{"formula": "Al₄SnSiSe₂", "sg": "I4̄, No. 82", "xc": "PET-OMat-S (machine-learned potential)", "polycrystalline transverse sound velocity [km s⁻¹]": 2.942, "elastic-constant Debye temperature TD [K]": 329.5}